First-principles data

compound & symmetry & case & theory & result & measured \\
\hline
SrLa₂Re₄O₁₂ & Pm & - & HSE06 hybrid DFT & calculated band gap 2.27 eV & - \\
LaAu₂InO₄ & R3 & - & r2SCAN meta-GGA & D_calc 9.03 g/cm³; formation energy with respect to competing phases 100 meV/atom; cohesive energy per atom 4.81 eV/atom & - \\
ZnSiN₂ (zinc silicon nitride) & I-42d & - & r2SCAN meta-GGA & D_calc 4.93 g/cm³; formation energy with respect to competing phases 7 meV/atom; cohesive energy per atom 4.88 eV/atom & - \\
Sc₂VTe₅ & C2/m & - & HSE06+D3 & average volume per atom 26.3 Å³/atom & - \\
CdAlGeAs₃ & I-4 & - & r2SCAN+rVV10 & D_calc 5.01 g/cm³; formation energy with respect to competing phases 14 meV/atom; cohesive energy per atom 3.33 eV/atom & - \\
Al₂MoSe₄ & C2/c & - & r2SCAN+rVV10 & D_calc 4.42 g/cm³; formation energy with respect to competing phases 140 meV/atom; cohesive energy per atom 4.21 eV/atom & - \\
Hf₂CuSi₃ & P6₃/mmc & - & r2SCAN meta-GGA & net spin moment 0.00 μB per atom & - \\
YMnAl₄ & F-43m & double counting: fixed, bands: pbesol, kelvin: 600 & PBEsol+DMFT at 600 K with a fixed double counting & minimum of the magnetic-ion character at the VBM and at the CBM (DMFT, 0 if gapless or if the gap is set by a wide band) 0.00 %; DMFT average long-lived local moment per Mn atom 3.56 Bohr magnetons & - \\
Nb₃SiC & Cmcm & - & PBEsol+DMFT at 600 K with a fixed double counting, paramagnetic & DMFT bandgap Eg in the PM phase 0.0 eV; effective mass enhancement from dynamical mean-field theory 1.08; Sommerfeld constant per formula unit calculated within DMFT 6.9 mJ/(mol K²); largest single-axis instantaneous local moment from dynamical mean-field theory 1.71 Bohr magnetons; largest long-lived local moment along one axis in paramagnetic DMFT 0.10 Bohr magnetons & - \\
MoCo₃Ni₃ & Imm2 & - & r2SCAN meta-GGA & site magnetic moment (max.) 2.08 Bohr magnetons; Js 1.03 T; magnitude of the spin polarisation P at the Fermi energy 45 %; ferromagnetic stabilization energy relative to the lowest competing magnetic order 6 meV per magnetic atom & - \\
Cu₂MnHfS₄ & Cc & - & r2SCAN+rVV10 & D_calc 5.70 g/cm³; formation energy with respect to competing phases 8 meV/atom; cohesive energy per atom 4.87 eV/atom & - \\
RhSCl & P3m1 & - & r2SCAN meta-GGA & D_calc 4.62 g/cm³; formation energy with respect to competing phases 5 meV/atom; cohesive energy per atom 4.00 eV/atom & - \\
CoHfSnO6 & P-1 & - & r2SCAN+U+rVV10 & site magnetic moment (max.) 1.00 Bohr magnetons; Js 0.00 T; ferromagnetic stabilization energy relative to the lowest competing magnetic order -13 meV per magnetic atom & - \\
Bi₂Cu₂O₅ & Pna2₁ & - & r2SCAN+rVV10 & ΔHf -1.03 eV/atom & - \\
Ba₄Sr₂Sn₃Tc₃O₁₈ & P4/mmm & - & HSE06 hybrid DFT & calculated band gap 1.67 eV & - \\
α-beryllium dichloride & Ibam & - & the RPA on formation and cohesion (on r2SCAN's orbitals) & ACFDT-RPA formation energy -1.67 eV/atom; RPA cohesive energy 3.51 eV/atom & formation enthalpy = -490.8 kJ/mol (orthorhombic, 298 K); BeCl2 (phase not stated): cohesive energy = 258.9 kcal/mol \\
Sc₂GeSe₅ & P1 & - & r2SCAN+rVV10 & net spin moment 0.00 μB per atom & - \\
Sc2InN3 & Cmc21 & - & r2SCAN meta-GGA & average volume per atom 14.6 Å³/atom & - \\
As4Te4 & P21/c & (110) surface & r2SCAN+rVV10 & surface energy 0.22 J/m^2 & - \\
Fe & P63/mmc & - & r2SCAN meta-GGA & site magnetic moment (max.) 2.94 Bohr magnetons; Js 2.70 T; magnitude of the spin polarisation P at the Fermi energy 64 %; ferromagnetic stabilization energy relative to the lowest competing magnetic order 136 meV per magnetic atom & Fe (Im-3m): saturation magnetisation = 2.14 T (290 K); Fe (γ (fcc), Fm-3m): ordered moment = 0.7 μB (for Fe, approximate, metastable γ-Fe at low temperature) \\
rock-salt rubidium fluoride & Fm-3m & - & HSE06 hybrid DFT & calculated direct band gap 7.91 eV & band gap = 10.4 eV \\
V3Ni2N & P4132 & double counting: fixed, bands: pbesol, kelvin: 600 & PBEsol+DMFT at 600 K with a fixed double counting, paramagnetic & DMFT bandgap Eg in the PM phase 0.0 eV; effective mass enhancement from dynamical mean-field theory 1.36; Sommerfeld constant per formula unit calculated within DMFT 20.5 mJ/(mol K²); largest long-lived local moment along one axis in paramagnetic DMFT 0.24 Bohr magnetons; largest single-axis instantaneous local moment from dynamical mean-field theory 1.84 Bohr magnetons & - \\
CrFeGe & P-3m1 & - & r2SCAN meta-GGA & D_calc 7.79 g/cm³; formation energy with respect to competing phases 62 meV/atom; cohesive energy per atom 3.99 eV/atom; density of states at the Fermi energy 0.53 per eV per atom & - \\
CaAl₂F₈ & P2₁/m & - & GGA-PBEsol & B0 50 GPa & - \\